Calculated properties

[PET-OMAD-S (machine-learned potential)] tetragonal Ga3Ag4CdSr2 (space group #115): average volume per atom = 21.9 Å³/atom
[DFT (PBEsol)] tetragonal Cr4BC (space group #97), (001)-plane biaxial strain: +0.8%: average volume per atom = 9.0 Å³/atom